First-principles data

RbKCO3 (C2/c)
functional: r²SCAN
band gap pressure coefficient: 178 meV/GPa
computed volume deformation potential of the band gap aV: -5.83 eV
computed aV (lowest direct gap): -5.83 eV
bulk modulus under hydrostatic loading: 32.7 GPa